Computed values

formula & symmetry & system & functional & remark & result & observed \\
\hline
Ge2VSbTe5 & P3m1, No. 156 & -1.5% (0001) biaxial strain & LDA & - & density of states within about 0.2 eV of the Fermi energy 0.470 states/eV per atom; spin polarization P close to the Fermi level 93.63 %; maximum site-projected spin moment 1.968 Bohr magnetons & - \\
TaNb4C5 & C2/m & - & PBEsol & - & density of states within about 0.2 eV of the Fermi energy 0.347 states/eV per atom & - \\
Mn2NiZn & P4/mmm & +2% uniaxial strain along [100], other dimensions held & PBE & - & density of states within about 0.2 eV of the Fermi energy 0.725 states/eV per atom; avg. Fermi velocity v_F 3.467 10⁵ m/s; spin polarization P close to the Fermi level -44.01 %; maximum site-projected spin moment 3.444 Bohr magnetons; E_strained − E_unstrained 1.723 meV per atom; σ (uniaxial, tension positive) 2.205 GPa & - \\
Nb2CN & R-3m, No. 166 & - & WC & - & density of states within about 0.2 eV of the Fermi energy 0.312 states/eV per atom; avg. Fermi velocity v_F 7.221 10⁵ m/s & - \\
CaZrMn2Co2 & Imm2, No. 44 & -1% (001) biaxial strain & PBEsol & - & density of states within about 0.2 eV of the Fermi energy 1.081 states/eV per atom; spin polarization P close to the Fermi level -14.16 %; maximum site-projected spin moment 1.953 Bohr magnetons; E_strained − E_unstrained 1.388 meV per atom; mean in-plane stress σ_∥ (positive = tensile) -1.431 GPa & - \\
RuVO4 & Cmmm, No. 65 & - & PBEsol & - & density of states within about 0.2 eV of the Fermi energy 0.573 states/eV per atom & - \\
Re3B & Cmcm, No. 63 & uniaxial [100] strain of -1.5% & SCAN & - & density of states within about 0.2 eV of the Fermi energy 0.494 states/eV per atom & - \\
ditantalum silicide (Ta2Si) & I4/mcm, No. 140 & - & PBEsol & - & density of states within about 0.2 eV of the Fermi energy 0.558 states/eV per atom & - \\
AgY2Ge2 & P4/mbm, No. 127 & +1% (100) biaxial strain & PBE & doubtful: the average over energy may be far from the value at the Fermi level itself, and can even change the other way & density of states within about 0.2 eV of the Fermi energy 0.508 states/eV per atom & - \\
elemental selenium (Se) & Pm-3m, No. 221 & - & PBE+D4 & - & density of states within about 0.2 eV of the Fermi energy 0.479 states/eV per atom; energy per atom referenced to the P3121 structure 104.4 meV per atom & - \\
β-elemental tin & - & +1% (001) biaxial strain & PBE & - & density of states within about 0.2 eV of the Fermi energy 0.475 states/eV per atom; avg. Fermi velocity v_F 12.81 10⁵ m/s & - \\
V3S4Se2 & P-3m1 & - & PBE & - & density of states within about 0.2 eV of the Fermi energy 0.552 states/eV per atom; spin polarization P close to the Fermi level -0.51 %; maximum site-projected spin moment 0.739 Bohr magnetons & - \\
Fe5Mo3 & Im-3m, No. 229 & - & PBE & - & density of states within about 0.2 eV of the Fermi energy 1.096 states/eV per atom; spin polarization P close to the Fermi level 45.02 %; maximum site-projected spin moment 2.477 Bohr magnetons & - \\
ordered W0.8Mo0.2C & Cm, No. 8 & at a pressure of 10 GPa & PBEsol & - & density of states within about 0.2 eV of the Fermi energy 0.157 states/eV per atom & - \\
ferrous telluride (FeTe) & Fm-3m, No. 225 & - & rev-vdW-DF2 & not the ground state & density of states within about 0.2 eV of the Fermi energy 2.330 states/eV per atom; avg. Fermi velocity v_F 2.097 10⁵ m/s; spin polarization P close to the Fermi level -77.14 %; maximum site-projected spin moment 2.487 Bohr magnetons; energy per atom referenced to the P63/mmc structure 316.8 meV per atom & FeTe (P4/nmm): ordered moment = 2.3 μB (for Fe, approximate) \\
barium silicide (BaSi2) & P6/mmm, No. 191 & at a pressure of 2 GPa & RPBE & - & density of states within about 0.2 eV of the Fermi energy 0.633 states/eV per atom & - \\